Compound & Symmetry & Case & Method & Heat of formation [eV/atom] \\
\hline
PbPtBr6 & P42/m & - & r2SCAN+rVV10 & -0.63 \\
Ti$_6$ZnGe & No. 200 & - & r²SCAN & -0.28 \\
Sr$_{13}$Cu$_2$S$_5$ & No. 156 & spin-unpolarized & r²SCAN & -1.22 \\
U2Al3C4 & P63/mmc & - & PBE & -0.17 \\
Rb$_3$CrMn$_2$P$_3$ & No. 12 & - & r2SCAN+rVV10 & -0.57 \\
BeMnF$_4$ & No. 63 & - & r2SCAN+U & -3.21 \\
Na$_5$Te$_3$ & No. 87 & - & r2SCAN+rVV10 & -0.97 \\
Eu$_2$(PO$_4$)Cl & No. 160 & - & r2SCAN+rVV10 & -2.99 \\
ferrous pyrophosphate & No. 31 & - & r2SCAN+U & -2.15 \\
Fe2CrO6 & I212121 & - & PBE & -1.44 \\
LiMnFeO$_3$ & No. 20 & - & r²SCAN & -1.92 \\
Li$_5$Sn & No. 191 & - & r²SCAN & -0.31 \\
NaTa$_2$H$_7$ & No. 63 & - & PBE & -0.16 \\
Pt2NiAl & P4/mmm & - & PBE & -0.67 \\
Cu$_2$PO$_4$ & No. 15 & - & r²SCAN & -1.49 \\
NH$_4$CuCl$_3$ & No. 16 & - & r2SCAN+rVV10 & -0.69 \\